Bi3Se3O in P63/m, (0001) surface, 15.1 Å film / r2SCAN+rVV10 / surface energy 0.3 J m-2
La3Rh2AgIn3 in P-62m, (10-10) surface, 19.6 Å film / HSE (remark: doubtful: it includes the strain energy of another functional's geometry) / surface energy 1.0 J m-2
Ba2Cu3BiO6 in P4/mmm, (101) surface, 11.0 Å film / LDA (remark: doubtful: it includes the strain energy of another functional's geometry) / surface energy 0.9 J m-2
Cu<sub>2</sub>HfSe<sub>2</sub>Te in C2/m, No. 12, (110) surface, d<sub>slab</sub> = 7.7 Å / PET-OMat-S (machine-learned potential) / surface energy 0.4 J m-2
Hf3TiBi2P2 in P3m1, (11-20) surface, 7.5 Å film / r²SCAN / surface energy 1.5 J m-2
Rb<sub>2</sub>NbCl<sub>6</sub> in Fm-3m, No. 225, (111) surface, d<sub>slab</sub> = 17.2 Å / GGA-PBEsol / surface energy 0.1 J m-2
CaCuBi in P4/nmm, (100) surface, 11.3 Å film / HSE (remark: doubtful: it includes the strain energy of another functional's geometry) / surface energy 0.7 J m-2
CaMg4La5 in P4/mmm, (110) surface, 11.1 Å film / GGA-PBEsol / surface energy 0.8 J m-2
La<sub>5</sub>Ag<sub>4</sub>Cu in P4/mmm, No. 123, (101) surface, d<sub>slab</sub> = 3.6 Å / r²SCAN / surface energy 1.0 J m-2
K<sub>4</sub>ZnSb<sub>2</sub> in R-3m, No. 166, (10-10) surface, d<sub>slab</sub> = 6.9 Å / LDA (remark: doubtful: it includes the strain energy of another functional's geometry) / surface energy 0.4 J m-2
LaPtAl in Pnma, No. 62, (001) surface, d<sub>slab</sub> = 11.7 Å / GGA-PBEsol / surface energy 1.4 J m-2
NbAsO5 in P4/n, (100) surface, 9.9 Å film / MS0 (remark: doubtful: it includes the strain energy of another functional's geometry) / surface energy 1.1 J m-2